Q: What does PBEsol on rescaled r²SCAN geometries (VASP) give for As_Ga at the (111) intrinsic stacking fault in gallium(III) phosphide (GaP) (F-43m) (q = 0, with respect to the same defect in the bulk) (remark: not checked against measurements)?
A: The site energy (0.4 Å from the fault's middle towards the cation face, in hexagonal stacking) is -0.195 eV and the site energy (2.8 Å from the fault's middle towards the anion face, in hexagonal stacking) is -0.039 eV.

Q: What does r²SCAN (VASP) give for Cu interstitial at the (111) intrinsic stacking fault in gallium(III) arsenide (GaAs) (F-43m) (+1 charge state, referenced to its preferred bulk site on the energetically favored side of the polar fault) (remark: not checked against measurements; uncertain by about 0.005 eV from the potential step across the fault)?
A: The site energy (0.1 Å from the fault's middle towards the anion face, beside 3 As and 3 Ga) is -0.089 eV, the site energy (1.7 Å from the fault's middle towards the cation face, beside 3 As and 3 Ga) is -0.010 eV, the site energy (3.1 Å from the fault's middle towards the cation face, beside 3 As and 3 Ga) is -0.045 eV, the site energy (3.5 Å from the fault's middle towards the anion face, beside 3 As and 3 Ga) is -0.014 eV, the site energy (4.5 Å from the fault's middle towards the anion face, beside 4 As) is -0.015 eV and the site energy (4.5 Å from the fault's middle towards the cation face, beside 4 Ga) is 0.203 eV.

Q: What does PBEsol on rescaled r²SCAN geometries (VASP) give for Pd interstitial at the (111) intrinsic stacking fault in germanium (Ge) (Fd-3m) (charge state 0, relative to its most stable bulk site) (remark: not checked against measurements; the reference site may not be converged)?
A: The site energy (0.0 Å from the fault's middle, beside 6 Ge) is -0.181 eV.

Task: estimate the PBEsol on rescaled r²SCAN geometries (VASP) result for the lithium interstitial at the (0001)-plane quadruple Shockley fault (4SSF) with stacking sequence (4,4) in carborundum (SiC) (P63mc) (4H host, Zhdanov sequence running toward the Si-terminated surface, +1 charge state, energy zero at its ground-state bulk site on the polar SF's lower-energy side) (remark: not checked against measurements; uncertain by about 0.01 eV from the potential step across the fault).
Answer: site energy (2.2 Å from the fault's middle towards the anion face, beside 4 C) 0.120 eV and site energy (4.7 Å from the fault's middle towards the anion face, beside 4 C) 0.063 eV